First-principles data

With SevenNet-0+D3(BJ) (machine-learned potential), we obtain for In2GaAlO6 (No. 187) an energy of formation of -2.11 eV/atom. With PBE+U, we obtain for Sr2ScCrO5 (No. 46) an energy of formation of -3.07 eV/atom. Calculations on LiW3S6 (P-3m1) with PET-OMat-S (machine-learned potential) (remark: doubtful: it includes the strain energy of another functional's geometry) yield an energy of formation of -0.59 eV/atom. Calculations on BaSnHfZrO6 (No. 160) with GGA-PBE yield an energy of formation of -2.90 eV/atom.